Simulation summary

Sn3S4Se2, sheet, on the lattice of Mo3S4Se2 | PBEsol | electronic density of states near the Fermi level (within about 0.2 eV): 0.275 states/eV per atom